Formula	Space group	System	Method	Remark	Result
GaN	-	nickel dopant on a gallium site (Ni$_{\mathrm{Ga}}$), charge 0, spin 3/2, about C3v symmetry, nucleus: Ga with 4 N at 1.94 to 1.96 Å, 3.17 Å from the atom with the most spin, mean of 3 alike, the lower in isotropic coupling's size of 2 such	HSE06	the isotropic part lacks core polarization	Fermi contact term for ⁶⁹Ga -2.93 MHz; ⁶⁹Ga anisotropic hyperfine parameter b (A∥ = a + 2b) 0.83 MHz
amorphous InGaZnO4 (cooled at 3 K/ps)	-	O atom (bonded to 1 Ga and 2 Zn; 2.90 Å from the defect) at interstitial H (charge -1; as a hydroxyl; nearest metals Ga at 2.4 Å, Zn at 2.5 Å, Zn at 2.9 Å, Zn at 2.9 Å and Ga at 3.1 Å)	HSE06 on r2SCAN geometries	such values missed their lab check; a learned potential made the glass; metals trap two of the electrons, and in HSE06 such forms are almost never as stable as charge +1	oxygen-17 quadrupolar coupling C_Q 5.32 MHz
V_O containing one H in amorphous In_1Ga_3Zn_2O_x	-	charge 0, with H bonded to Zn at 1.64 Å, Ga at 1.80 Å, and 2.51 Å from the nearest O	r2SCAN	a learned potential made the glass	net Bader charge of H -0.46 e
elementary step Al(CH$_3$CH(CH$_2$)CH$_3$)I* → CH$_3$CH(CH$_2$)CH$_3$* + AlI* on Al$_3$Ti(110) (Al termination)	-	-	r2SCAN+rVV10//rev-vdW-DF2	the same calculation in rev-vdW-DF2 missed its lab check; the top lies below the separated reactants or products	E$_{TS}$ − E$_{IS}$, with the adsorbed reactant as initial state 0.51 eV
gas-phase reaction HfI4 + SiF(OSiH3)3 → HfFI3 + SiI(OSiH3)3	-	second reactant: a molecular model of a fluoride; surface modeled: silica	transition-state theory with Eckart tunneling on PW6B95-D3(BJ)//ωB97X-D3(BJ)	not checked against measurements; another of the model's groups binds in the highest saddle, which may lie too low	log₁₀[k$_∞$(100 °C)/(cm³ molec⁻¹ s⁻¹)] -22.4; log₁₀[k$_∞$(200 °C)/(cm³ molec⁻¹ s⁻¹)] -21.1; log₁₀[k$_∞$(300 °C)/(cm³ molec⁻¹ s⁻¹)] -20.3; log₁₀[k$_∞$(400 °C)/(cm³ molec⁻¹ s⁻¹)] -19.6
MgO	-	defect pair of a boron dopant on a magnesium site and a boron dopant on a magnesium site (B$_{\mathrm{Mg}}$–B$_{\mathrm{Mg}}$), in its lowest form at each charge	DD-r2SCAN	not checked against measurements	relaxation volume in charge state -1 with the Fermi level at the valence band maximum 10.6 Å^3; relaxation volume of the defect with charge -1, electron chemical potential at the CBM 0.3 Å^3
amorphous indium gallium zinc oxide with an atomic ratio of In:Ga:Zn = 5:1:6	-	O atom (bonded to 1 In, 1 Ga and 2 Zn; 3.04 Å from the defect) at an O vacancy (charge +2; the missing O was bonded to 3 In and 1 Zn; nearest metals In at 2.4 Å, In at 2.5 Å, Zn at 2.7 Å, In at 2.9 Å and Zn at 3.1 Å)	r2SCAN	not checked against measurements; a learned potential made the glass; without the cell's charged background, about 0.2 eV higher per unit of positive charge; with the core hole its sign may differ	O 1s XPS binding energy shift (initial-state approximation) referenced to the mean of all O sites in the defect-free film 0.05 eV; defect-induced initial-state shift in the O 1s binding energy of the same atom 0.20 eV
amorphous Si$_2$N$_2$O (1.7 NH$_2$/nm², 3.4 OH/nm², 3.4 NH/nm²)	-	aniline adsorbed, 1.18 nm² cell	transition-state theory on r2SCAN+rVV10	not checked against measurements; one patch of a glass that a learned potential made; the slab has a lower form	Arrhenius activation energy E$_a$,des for desorption of the intact molecule, T = 250 °C 0.73 eV; log10 of the frequency factor for molecular desorption in s⁻¹ at 250 °C 17.2; common logarithm of k$_{des}$ in s⁻¹ for the molecularly adsorbed species leaving intact at 150 °C 8.5; common logarithm of k$_{des}$ in s⁻¹ for the molecularly adsorbed species leaving intact at 250 °C 10.2; common logarithm of k$_{des}$ in s⁻¹ for the molecularly adsorbed species leaving intact at 350 °C 11.3; common logarithm of k$_{des}$ in s⁻¹ for the molecularly adsorbed species leaving intact at 450 °C 12.1
gaseous pyrazine	-	-	ωB97M-V//ωB97X-D3(BJ)	more diffuse functions might bind the anion more; the ion is at best metastable	adiabatic electron affinity (AEA) -0.03 eV
amorphous indium gallium zinc oxide with an atomic ratio of In:Ga:Zn = 5:1:3	-	O atom (neighbours Ga at 1.83 Å (which has 4 O), Zn at 1.95 Å (4 O), Zn at 2.03 Å (5 O), In at 2.19 Å (5 O); 3.55 Å from the defect) at interstitial H (charge -1; as H on metal; nearest metals Zn at 1.7 Å, In at 1.9 Å, In at 2.9 Å, Zn at 3.1 Å and In at 3.5 Å)	r2SCAN	such values missed their lab check; a learned potential made the glass; usually not the lowest form at this charge; includes a lasting rearrangement of the glass	oxygen-17 quadrupolar coupling C_Q 2.33 MHz; electric field gradient asymmetry parameter 0.81
beta-Si3N4	P63/m	Cr on Si's site, charge -2, spin 2, about Cs symmetry	PBEsol on HSE06 geometries	-	total net spin on chromium atoms 3.30 electrons; total net spin on nitrogen atoms 0.44 electrons; total net spin on silicon atoms 0.26 electrons
Ru(0001) (clean surface)	-	reaction Ru(tmm)(CO)3 → Ru(tmm)(CO)2* + CO* (Ru(tmm)(CO)3 = tricarbonyl(trimethylenemethane)ruthenium) at a full inhibitor layer of 1,2,4-triazole (bound by triazole → C2H3N3*; 3.8 per nm²), 1.57 nm² cell, gas at 10 Pa	transition-state theory on r2SCAN+rVV10	not checked against measurements; an unconfirmed saddle; the inhibitors move aside, over an unknown barrier; the product can fall back, so it assumes a further step that takes 1 s; with estimated vibrations	log10 of the net turnover frequency in s⁻¹ at 150 °C, neglecting competing reactions -2.0; log10 of the net turnover frequency in s⁻¹ at 250 °C, neglecting competing reactions -2.5; log10 of the net turnover frequency in s⁻¹ at 350 °C, neglecting competing reactions -4.2